{"formula": "bare monoclinic HfO2(001)", "case": "Si atom (bonded to 3 H and N; one of 2 alike) of intact adsorbed trisilylamine, coverage 0.95 per nm²", "xc": "r2SCAN ΔSCF on r2SCAN+rVV10 geometries", "remark": "not checked against measurements; the surface is metastable, as it has a lower form; at best metastable, as a reacted form is lower; a bond of the surface opens", "chemical shift of the silicon 2p3/2 binding energy relative to silicon bound to 3 H and N in SiH3(NSi2H6) vapour [eV]": -0.56, "ground-state (initial-state) contribution to the Si 2p3/2 CLS relative to Si bonded to 3 H and N in gas-phase SiH3(NSi2H6) [eV]": 0.34, "ΔEFS(Si 2p3/2) vs. Si(3 H, N) in SiH3(NSi2H6)(g) [eV]": -0.90}
{"formula": "hydroxylated α-cristobalite SiO2(101) (single silanols, 4.9 OH/nm²)", "case": "Si atom (in C8H23OSb2Si2; bonded to 3 C and Sb; one of 2 alike) of the adsorbed product of the step O-Sb(OEt)2* + Sb(SiMe3)3 → O-Sb(OEt)(Sb(SiMe3)2)* + SiMe3(OEt) (earlier: Sb(OEt)3 binds at O-H and loses OEt as EtOH), at a coverage of 0.61/nm²", "xc": "HSE06 ΔSCF on r2SCAN+rVV10 geometries", "remark": "not checked against measurements; the product may have lower forms; less sure, as electrons probably drifted into a level that the hole pulls down", "core-level Si 2p3/2 binding-energy shift (relative to Si bonded to 3 C and Sb in gaseous Sb(SiMe3)3) [eV]": 0.37}